Calculated properties

1. cubic Be4IrGa [F-43m]: GGA-PBEsol min. optical phonon freq. at Γ (imag. as negative) 181.9 cm-1
2. orthorhombic Ni4GaAlSn2 [Pmmm]: MACE-MPA-0 (machine-learned potential) E_form -0.20 eV/atom
3. hexagonal Na3Ca3P2Sb [P-62m]: HSE (remark: doubtful: it includes the strain energy of another functional's geometry) E_form -0.83 eV/atom
4. Mg2C3 [C2/m]: optPBE-vdW atomic volume 11.0 Å³ per atom
5. hexagonal YZn5 [P6/mmm]: MACE-MPA-0 (machine-learned potential) E_form -0.29 eV/atom
6. orthorhombic Ti2IrCo5 [Amm2]: HSE E_form 0.10 eV/atom
7. rhombohedral PbSn4S5 [R-3m]: PET-OMat-S (machine-learned potential) bulk modulus B_0 54 GPa
8. monoclinic CuCdInS3 [Cm]: SevenNet-l3i5 (machine-learned potential) atomic volume 23.2 Å³ per atom
9. Pb3SnSeTe3 [P4/mmm]: HSEsol (remark: doubtful: the gap is so narrow that the bands may be crossed or inverted) computed bandgap 0.02 eV
10. AgGaCl3Br [P1]: GGA-PBEsol computed direct band gap 3.044 eV
11. La3Y3Li3Mg2Al [Imm2]: HSE computed bandgap 0.00 eV
12. trigonal HfSSe [P3m1], at 8 GPa: rVV10 min. optical phonon freq. at Γ (imag. as negative) 27.80 cm-1
13. ScAlN2 [Pmmn], +3% uniaxial strain along [100]: AM05 E_strained − E_unstrained 12.16 meV/atom, stress along the uniaxial loading direction (positive for tension) 12.87 GPa
14. orthorhombic TaIrZn [Imm2]: GGA-PBEsol VRH Poisson's ratio 0.348, longitudinal acoustic velocity (polycrystalline average) 4.601 km s⁻¹, polycrystalline transverse sound velocity 2.221 km s⁻¹, Debye temperature (elastic) 302.1 K
15. cubic Hf2TiAl [Fm-3m]: r²SCAN (remark: doubtful) atomic volume 19.4 Å³ per atom
16. monoclinic Y2H2O2SeS [Pm]: DD-RSH-CAM computed bandgap 4.57 eV
17. orthorhombic ScNi4In [Cmmm]: r²SCAN atomic volume 14.3 Å³ per atom
18. orthorhombic GaAl2Bi3 [Imm2], on the lattice of GaAl2Sb3: evGW@r²SCAN computed bandgap 0.46 eV
19. orthorhombic In3Al2As4Sb [Imm2]: GGA-PBEsol min. optical phonon freq. at Γ (imag. as negative) 38.88 cm-1
20. tetragonal ordered W0.5Mo0.5Si [P4mm]: PET-OMAD-S (machine-learned potential) E_form -0.37 eV/atom
21. orthorhombic CuIr3 [Cmmm]: LDA+SOC computed bandgap 0.00 eV
22. ZrTi2CuIn2 [I4/mmm]: BEEF-vdW E_form -0.11 eV/atom
23. monoclinic Ca2Si3O8 [C2/m]: r²SCAN min. optical phonon freq. at Γ (imag. as negative) 117.6 cm-1, average ε_∞ 3.085, orientationally averaged refractive index in the long-wavelength limit 1.756
24. tetragonal Mg2ZrIn [P4/mmm]: GGA-PBEsol stiffness matrix element C13 39.71 GPa, stiffness matrix element C33 116.8 GPa, stiffness matrix element C44 58.04 GPa, directionally averaged bare plasma frequency 3.931 eV, Drude ħω_p (ab-plane component) 3.969 eV, bare c-axis plasma frequency ω_p,c 3.854 eV
25. trigonal CdBe5S4Te2 [P3m1]: r²SCAN (remark: without LO-TO splitting) ω_max(Γ) 627 cm-1
26. cubic LiPbSb [F-43m]: HSE (remark: without LO-TO splitting) ω_max(Γ) 181 cm-1
27. TiTe3 [P21/m], at 4 GPa: r²SCAN+D3(BJ) distance from titanium to the furthest atom in its first coordination sphere 3.131 angstrom, relative volume variation -7.835 %
28. cubic Zr2MoCu [Fm-3m]: HSE atomic volume 17.9 Å³ per atom
29. orthorhombic Li2SiS3 [Cmc21]: r²SCAN+D3(BJ) min. optical phonon freq. at Γ (imag. as negative) 92.83 cm-1, average ε_∞ 4.111, orientationally averaged refractive index in the long-wavelength limit 2.027
30. NaRuF6 [R-3]: HISS (remark: doubtful: it relaxed to a cell whose proportions differ from the given one's by over 8%; without LO-TO splitting) ω_max(Γ) 713 cm-1
31. tetragonal Cu2InGaTe4 [I-42m], +1% biaxial strain in the (001) plane: r²SCAN length of lattice vector a 6.202 angstrom, length of lattice vector c 12.07 angstrom, D_calc 5.878 g/cm3, mean NN distance 2.625 angstrom, minimum distance from Te to its nearest neighbors 2.585 angstrom, distance from tellurium to the furthest atom in its first coordination sphere 2.833 angstrom
32. ZrPtAl [P63/mmc]: SevenNet-0 (machine-learned potential) atomic volume 17.5 Å³ per atom